Simulation summary

Crystal & Symmetry & Method & ρ [g cm⁻³] & Decomposition energy (negative if stable) [meV atom⁻¹] & Cohesive energy (E$_{coh}$) [eV atom⁻¹] \\
\hline
ordered Sc$_{0.25}$Al$_{0.75}$N & Amm2 & r2SCAN meta-GGA & 3.31 & 201 & 5.81 \\